Computed values

When the etch step (*O)SiF3 + CF4(g) → *OCF3 + SiF4(g) (CF4 breaking the last Si-O back bond; once the site has reacted with 1 HF) on amorphous SiO₂ with a surface F coverage of 4.1 nm⁻² (scission of the 1.61 Å bond at the Si with starting bonds Si-F 1.56, 1.57, 1.57 Å and Si-O 1.61 Å, in-plane cell area 1.45 nm²) is calculated with rev-vdW-DF2//r2SCAN+rVV10 (remark: r2SCAN+rVV10 missed its lab check on barriers; one patch of a glass that a learned potential made; one site of one small amorphous model; the surface is metastable, as it has a lower form), the Ea (from the adsorbed state) is 2.98 eV, the ΔETS vs. isolated reactants is 2.85 eV, the Ea,rev (from adsorbed products) is 3.10 eV and the overall barrier height (greatest energy of any state above any preceding one, desorption steps included) is 2.98 eV.